Calculated properties

formula; space group; system; functional; remark; E_form [eV/atom]
NaTaOCl4; C2/m; 2D form, thickness 1 layer; rev-vdW-DF2; -; -1.9
ordered Mg0.4Cd0.6Te; R3m; -; PET-OMAD-S (machine-learned potential); -; -0.6
ordered Ti2HfIr2CoAl0.5Ga1.5; Fmm2; -; OFR2; doubtful: it includes the strain energy of another functional's geometry; -0.6
Ag4Zn8Ga; Pmm2; -; SevenNet-0 (machine-learned potential); -; 0.0
Au2Ag7Ga2; C2/m; -; PET-MAD-S 1.6 (machine-learned potential); -; 0.0
In3AlO6; P-6m2; -; PBEsol; -; -1.9
Hf6Rh8NiPt; I4/mmm; -; r2SCAN-L; doubtful: it includes the strain energy of another functional's geometry; -0.8
ordered Cd0.6Zn0.4Te; I-4m2; -; r²SCAN; -; -0.6
SrZnIn2Sn; I4mm; -; PBEsol; -; -0.3
Cu2TeSe3; Cc; -; r²SCAN; -; -0.1
CsNa2TaSeS3; Cm; -; HSE06; -; -1.3
Rb6Na2Au4Bi3Sb; Cm; -; r²SCAN; -; -0.5